Computed values

- an extra F atom in amorphous Ta50N32O18, mean over cells: r2SCAN on a learned potential's geometries (remark: a learned potential made the glass) average hopping distance along the lowest-barrier endless path 1.6 Å